Calculated properties

Within DFT (r2SCAN), La₂NiO₄ (space group I4/mmm, No. 139) is found to have a bulk modulus of 162 GPa.

Zn₂GaAsN₄ (space group I-42m, No. 121) was studied in DFT (r2SCAN), where its bulk modulus equals 183 GPa.

Within DFT (r2SCAN), NiPdSi (space group Pnma, No. 62) is found to have a bulk modulus of 203 GPa.

V₈MoGe (space group P2/m, No. 10) was studied in DFT (r2SCAN), where its bulk modulus equals 189 GPa.